- Mg2CrGa3 (Cmcm): r²SCAN elastic modulus c$_{11}$ 102 GPa, elastic modulus c$_{12}$ 44.9 GPa, elastic modulus c$_{13}$ 49.8 GPa, elastic modulus c$_{22}$ 172 GPa, elastic modulus c$_{23}$ 17.2 GPa, elastic modulus c$_{33}$ 132 GPa